Calculated properties

Within PBEsol on HSE06 geometries, C on Si's site next to O on C's site in 4H-SiC in P63mc (4H polytype, charge +1, spin 1/2, on the hexagonal site of C and the quasi-cubic site of Si, about Cs symmetry, nucleus: Si with 4 C at 1.87 to 1.91 Å, 2.67 Å from the atom with the most spin, mean of 2 alike) (remark: the isotropic part lacks core polarization) is found to have an isotropic hyperfine constant a(²⁹Si) of -66.3 MHz and an anisotropic ²⁹Si hyperfine constant b (A∥ = a + 2b) of -3.96 MHz.